DFT (r2SCAN) predicts that Hf3AuN (Pm-3m) (+1% biaxial strain in the (110) plane) has a V/N of 17.1 Å³/atom.